{"formula": "Ta2O5", "sg": "Cm", "xc": "r2SCAN meta-GGA", "remark": "signs depend on the cell's orientation", "23 component of the linear electro-optic tensor r [pm/V]": 0.68, "42 component of the linear electro-optic tensor r [pm/V]": 0.64, "53 component of the linear electro-optic tensor r [pm/V]": 0.13, "31 component of the linear electro-optic tensor r [pm/V]": -0.06}
{"formula": "Bi2Sr6O11", "sg": "P1, no. 1", "xc": "r2SCAN meta-GGA", "remark": "signs depend on the cell's orientation", "31 component of the linear electro-optic tensor r [pm/V]": 1.13, "43 component of the linear electro-optic tensor r [pm/V]": 0.99, "32 component of the linear electro-optic tensor r [pm/V]": 0.93, "41 component of the linear electro-optic tensor r [pm/V]": -0.87, "63 component of the linear electro-optic tensor r [pm/V]": -0.65, "22 component of the linear electro-optic tensor r [pm/V]": -0.48}
{"formula": "BeZnTe2", "sg": "I-42d, no. 122", "xc": "r2SCAN and r2SCAN+rVV10", "remark": "signs depend on the cell's orientation", "63 component of the linear electro-optic tensor r [pm/V]": -1.84, "41 component of the linear electro-optic tensor r [pm/V]": -1.61}
{"formula": "alpha-lead orthovanadate", "xc": "r2SCAN meta-GGA", "remark": "signs depend on the cell's orientation", "63 component of the linear electro-optic tensor r [pm/V]": 0.85, "32 component of the linear electro-optic tensor r [pm/V]": -0.34}